Calculated properties

r2SCAN predicts that a neutral Ga vacancy (site 5 of 5) in Ga5Al2As6Sb in R3m (42-atom cell, from the pure elements) has a formation energy E_f of 3.7 eV. r2SCAN gives YAlO3 in C2/m a computed E_gap of 4.6 eV.